1. otherwise H-passivated (110) surface of Si, band of the Si-H stretch of SiH bonded to three Si (3 modes per cell) at the reacting site before the step SiHCl3(g) → SiCl3* + H* (at two bonded surface atoms (bare Si and bare Si)), computational cell 1.3 nm² in area: r²SCAN+rVV10 (remark: not checked against measurements; this method's intensities are noisy on Si and Ge, and weak ones by twofold or more) per-cell infrared absorption intensity for light polarized normal to the surface 31 km/mol
2. In-Ga-O in the amorphous phase (In:Ga at. ratio 1:2), O atom (bonded to 1 In and 2 Ga; 2.29 Å from the defect) at an O vacancy (charge 0; the missing O was bonded to 1 In and 3 Ga; nearest metals In at 1.8 Å, Ga at 1.9 Å, Ga at 2.3 Å, Ga at 2.3 Å and Ga at 3.2 Å): DFT-r2SCAN (remark: such values missed their lab check; a learned potential made the glass) ¹⁷O quadrupole coupling C_Q (eQV_zz/h) -3.57 MHz, asymmetry η_Q of the quadrupole coupling tensor 0.81
3. (0001)-oriented α-Al2O3 with a hydroxylated surface (15.3 bridging OH sites/nm²), band of the O-H stretch of OH bonded to two Al (one mode per cell) at the reacting site after the step O-H* + MoOCl4 → O-MoOCl3* + HCl, computational cell 1.4 nm² in area: rev-vdW-DF2 (remark: the product may have lower forms) bond length averaged over the stretching bonds 0.970 Å
4. clean (110) surface of tungsten, reaction C3H7Si* → C3H7* + Si* at a full inhibitor layer of trichloro(propyl)silane (bound by Si(nPr)Cl3 → SiC3H7* + 3 Cl*; 1.3 per nm²), 1.48 nm² of surface per supercell: rev-vdW-DF2//r²SCAN+rVV10 (remark: r2SCAN+rVV10 missed its lab check on layers' densities and losses) energy barrier to reaction 1.50 eV
5. organosilica glass (SiCOH) with equimolar CH3 and Si (model composition Si22C22O33H66), one He atom, min.-energy site, 1 cell, d(center–nearest atom) = 2.4 Å in pristine glass, min. contact d(He···H) = 2.50 Å: r²SCAN on r²SCAN+rVV10 geometries (remark: not checked against measurements; the glass is a bond-switching model) solution energy E_sol (gas-phase reference, negative = bound) 0.01 eV
6. Mo + Ir system (two neutral atoms in free space), lowest electronic state found, relative to the separated-atom limit: scalar-relativistic ωB97M-V (remark: not checked against measurements) interaction energy at a separation of 0.8 Å 663.4 eV, interaction energy at a separation of 0.9 Å 391.9 eV, interaction energy at a separation of 1 Å 234.2 eV
7. adsorbed SiH3CH3 on the Si-terminated (011) facet of PtSi (axes chosen so that b < a < c): rev-vdW-DF2 (remark: this method missed its lab check) ΔE_ads (negative for stable adsorption) -0.30 eV, ΔE_f (vs. CH4(g), SiH4(g), H2(g)) -0.06 eV
8. interface of hexagonal close-packed titanium (0001) with face-centered cubic copper (111), bottom-up sequence, lattice matching 3:4 (surface cells), largest strain 0.3%, in-plane rotation of close-packed rows 30° per successive crystal: DFT-r2SCAN (remark: an idealized interface) plane-to-plane distance from the top layer of the lower titanium to the bottom layer of the upper copper 2.27 Å, Ti–Cu distance of closest approach at the interface with Cu on top of Ti 2.50 Å
9. an isolated pair of neutral Ca and In atoms, lowest electronic state found, relative to the separate atoms: scalar-relativistic LDA (remark: not checked against measurements) interaction energy at a separation of 0.25 Å 10109.9 eV, interaction energy at a separation of 0.3 Å 6678.6 eV, interaction energy at a separation of 0.35 Å 4496.3 eV, interaction energy at a separation of 0.4 Å 3153.5 eV, interaction energy at a separation of 0.45 Å 2284.7 eV, interaction energy at a separation of 0.5 Å 1702.5 eV
10. wurtzite GaN in P6_3mc, diffusion of interstitial Ge, path: the lowest for long-range travel within one plane, charge +2: DFT-r2SCAN (remark: a rival form or path lies close; not checked against measurements) activation volume for migration (positive when the barrier increases with pressure) 0.5 Å^3, ∂E_m/∂ε_biax in the (001) plane, tensile strain positive -222 meV/%, minimum strain derivative of the migration barrier over orientations, uniaxial stress along [100] (tensile strain positive) -150 meV/%, maximum strain derivative of the migration barrier over orientations, uniaxial stress along [100] (tensile strain positive) -25 meV/%
11. gas-phase dissociation BMe3(AsH3)⁻ (in loosely held pieces) → BMe2(AsH3) + CH3⁻: ωB97M-V//ωB97X-D3(BJ) (remark: not checked against measurements) fragmentation energy at 0 K 4.28 eV
12. single F-for-O substitution in amorphous-phase InGaZnO4, O site with d(O–Ga) = 1.83 Å and d(O–Zn) = 1.93, 1.96 Å in the defect-free cell: DFT-r2SCAN (remark: a learned potential made the glass; not checked against measurements; one site in one model) O-vacancy filling reaction energy vs. ½F2 (q_empty = 0, q_filled = +1, E_F at CBM, favorable below zero) -4.44 eV, O-vacancy filling reaction energy vs. ½F2 (q_empty = +2, q_filled = +1, E_F at CBM, favorable below zero) -3.47 eV
13. substrate-free MoS2 monolayer with sulfur vacancies on 1/16 of its top-face S sites and adsorbed AlCl3, molecular adsorption, coverage 0.72 nm⁻²: RPBE-D3//r²SCAN+rVV10 (remark: not checked against measurements; counts from the monomer, though the vapour can be largely dimers) binding energy to the surface (negative if bound) -0.91 eV
14. aqueous conversion of [As(C6H4O2)(OH)4]⁻ (octahedral, singlet, ligand bound by 2 phenolic O) to [AsO2(C6H5O2)(OH)]⁻ (tetrahedral, singlet, ligand bound by 1 phenolic O, protonated at phenolic O), balanced by liquid water; ligand, in any protonation state: catecholate: LC-ωPBE-D3(BJ)/SMD//B3LYP-D4 with no outer waters (remark: not checked against measurements) standard Gibbs free energy change at 25 °C 10.9 kJ/mol
15. gas-phase elimination of atomic hydrogen from AlH(AsH3)⁺ yielding Al(AsH3)⁺: ωB97M-V//ωB97X-D3(BJ) (remark: not checked against measurements) fragmentation energy at 0 K 1.17 eV
16. indium on the boron site in freestanding monolayer h-BN: rev-vdW-DF2 (remark: depends on the cell's size; not checked against measurements) neutral formation energy referenced to solid In and α-B 6.63 eV
17. product complex for MoO2Br2 + Si(OSiH3)3 → MoOBr2 + Si(O)(OSiH3)3 in the gas phase, doublet; second reactant: a molecular model of an E′ centre, which is a threefold Si with an unpaired electron; surface modeled: silica: r²SCAN-D4//ωB97X-D3(BJ) (remark: not checked against measurements) enthalpy at 298 K with respect to the infinitely separated reactants -282.8 kJ/mol
18. monoclinic HfO2 in P21/c, Mo on Hf's site, net spin 2 μB at charge -2 and 1 μB at charge -3: HSE06 + one-dimensional multiphonon theory (remark: one charge is never the lowest (negative U); the carrier changes its orbital on the way; from an extrapolated curve; such values missed their lab check badly, and real capture can be far faster) direct non-radiative multiphonon capture cross-section for electrons at 300 K, defect initially in charge state -2 1.3e-22 cm², direct non-radiative multiphonon capture cross-section for electrons at 450 K, defect initially in charge state -2 1.2e-20 cm², direct multiphonon electron capture coefficient at 300 K for the defect in charge state -2 1.2e-15 cm³/s, apparent activation energy for thermally activated electron capture, from σ_n(T) near 300 K, capture at charge -2 0.33 eV
19. splitting of Ru(CH2CHCH2)(CH2CHCH)* into co-products Ru(CH2CHCH2)* and CH2CHCH* on the (0001) face of ruthenium: rev-vdW-DF2 stretched Ru-C bond length in the TS geometry (bond breaking) 2.82 Å, TS imaginary mode frequency with a frozen slab (absolute value) 106 cm-1, net adsorbate charge at the transition state from Bader analysis -0.48 e, zero-point vibrational energy correction to the forward reaction barrier 0.02 eV
20. surface step SiF(ads) → F(ads) + Si(ads) on Mo5Si3(110) with Si termination: r²SCAN+rVV10//rev-vdW-DF2 (remark: the same calculation in rev-vdW-DF2 missed its lab check; the saddle has no imaginary mode on a rigid slab) transition-state energy relative to the adsorbed reactant 1.30 eV
21. alpha-quartz SiO2 in P3_221, C–Sn complex (C_Si–Sn_Si), +1 charge state, S = 1/2, symmetry close to C1: DD-PBE0 on HSE06 geometries combined contribution of all carbon atoms to the net spin magnetisation 0.00 electrons, combined contribution of all oxygen atoms to the net spin magnetisation 1.00 electrons, combined contribution of all silicon atoms to the net spin magnetisation 0.00 electrons, combined contribution of all tin atoms to the net spin magnetisation 0.00 electrons
22. LaPdIn2 in Cmcm, r2SCAN structure, axes a < c < b: DFT-PBEsol ballistic conductance per unit area across the (001) plane 0.428 ×10¹⁵ S/m², ballistic conductance per unit area across the (100) plane 0.412 ×10¹⁵ S/m², ballistic conductance per unit area across the (010) plane 0.427 ×10¹⁵ S/m², ballistic conductance per unit area across the (110) plane 0.430 ×10¹⁵ S/m², ballistic conductance per unit area across the (101) plane 0.424 ×10¹⁵ S/m², ballistic conductance per unit area across the (011) plane 0.453 ×10¹⁵ S/m²
23. vitreous MgAl2O4, reaction Al-O + H2O → Al-OH + H-O of one molecule with one Al-O bond, single representative site, bond length 1.91 Å, nearest neighbors 6 O for the attacked Al and 3 Al and 1 Mg for the leaving O, whose other bonds lie at 91°, 95° and 166° to the breaking bond: r²SCAN+rVV10 (remark: this method missed its lab check on reaction energies; a learned potential made the glass; other bonds change too; the search is unsure in glasses with a metal) energy of reaction from the separated gas molecule and glass, negative when energetically favored -0.18 eV
24. In-Zn-O in the amorphous phase (In:Zn at. ratio 1:1), In atom (bonded to 5 O; 2.68 Å from the defect) at interstitial H (charge -1; as a hydroxyl; nearest metals Zn at 2.5 Å, In at 2.6 Å, In at 2.7 Å, Zn at 2.8 Å and In at 2.8 Å): LAK on r²SCAN geometries (remark: such values missed their lab check, which had only other elements; a learned potential made the glass; it may ionize in a larger cell; metals trap two of the electrons, and in HSE06 such forms are almost never as stable as charge +1; includes a lasting rearrangement of the glass) ¹¹⁵In quadrupolar coupling constant C_Q 135 MHz
25. monoclinic ZrO2, interstitial N (N_i): G0W0@r²SCAN + r²SCAN relaxation energies (remark: a lower state may be missing; a charge may not be stable; the host's gap may be too narrow; not converged with the cell's size; not checked against measurements) (0/−) acceptor level above the valence band 2.53 eV
26. Pt2Te3 in R-3m, geometry optimized at the r²SCAN level: r²SCAN + Boltzmann transport with a constant relaxation time (remark: this method missed its lab check on Hall coefficients for a constant mean free path; without dispersion, so weakly bound layers or chains may lie too far apart; so anisotropic that a polycrystal's value can lie far from the mean) ordinary Hall coefficient for B ∥ a and ω_cτ ≪ 1 at 295 K (R_H < 0 for electrons) 7.55 ×10⁻¹⁰ m³/C, R_H (ordinary, B → 0, B ∥ c, T = 295 K, negative if electron-like) 8.55 ×10⁻¹⁰ m³/C, ordinary Hall coefficient R_0 in the weak-field limit at 295 K, averaged over directions (negative for electron-like carriers) 7.89 ×10⁻¹⁰ m³/C
27. ZrO2 (polar orthorhombic Pca2₁) doped with Sr on 6.25% of the cation sublattice and charge-balanced by vacancies on 3.12% of O sites, (111) film, 0% biaxial strain, one Zr30Sr2O62 SQS: r²SCAN+rVV10 V/N_cation 34.42 Å^3, ⟨δ_polar⟩ of the anions from fluorite sites 0.277 Å, mean in-plane stress (tensile positive) 0.0 GPa
28. polar orthorhombic (Pca21) ZrO2 with Ti on 6.25% of the cation sites, clamped to the polar phase's (001) plane at +2% biaxial strain, in its own lowest orientation, one quasi-random Zr30Ti2O64 cell: DFT-PBEsol (remark: not checked against measurements) shortest edge length of the pseudo-cubic unit cell 4.979 Å, intermediate-length cell edge in the pseudocubic setting 5.131 Å, length of the longest pseudocubic cell edge 5.354 Å
29. w-AlN, B–Li complex (B_Al–Li_Al), ground-state configuration in each charge state: DFT-r2SCAN (remark: not checked against measurements) (0/−) acceptor level above the valence band 0.75 eV, pressure coefficient of the (0/-1) charge transition level with respect to the valence band edge 1 meV/GPa, pressure derivative of the (0/-1) level depth below the conduction-band minimum 41 meV/GPa
30. TiN(111) covered by a complete O layer continuing the N sublattice, with H on one third of the O atoms, reaction O-H* + Hf(NMe2)4 → O-Hf(NMe2)3* + HNMe2 (with further changes of bonds; Hf(NMe2)4 = tetrakis(dimethylamido)hafnium), surface cell area 0.93 nm², p = 10 Pa: transition-state theory on rev-vdW-DF2//r²SCAN+rVV10 (remark: this method missed its lab check on sticking probabilities; a lower, reacted state exists; an upper limit; no saddle was found) log10 of the reaction probability per surface collision at 250 °C 0.0
31. 4H-SiC (space group P6₃mc) in which In replaces 2.08% of the C atoms (1.0×10²¹ cm⁻³), periodic array of neutral dopants, site beside 4 Si (hexagonal), at the undoped r2SCAN lattice, site symmetry 3m: DFT-r2SCAN (remark: not checked against measurements; another form is close in energy, and other methods may prefer it) average distance from In to its nearest neighbors 2.287 Å, shortest distance from In to an atom in its first coordination shell 2.276 Å, largest first-shell In–neighbor separation 2.291 Å, off-centre displacement of indium 0.03 Å, M_tot per dopant 1 Bohr magnetons, ⟨d_NN⟩ of the replaced atom in the pure host 1.886 Å
32. CO neutral loss (MnI(CO)⁻ → MnI⁻, gas phase): ωB97M-V//ωB97X-D3(BJ) (remark: not checked against measurements; spin-contaminated) fragmentation energy at 0 K 0.15 eV